DFT results

When CuAgAl2O4 (I-4, no. 82) is calculated with BLYP (remark: doubtful: the cell and its end members may not have kept one structure), the excess enthalpy over a mechanical mixture of I-42d AgAlO2 and I-42d CuAlO2 is 23.54 meV/atom.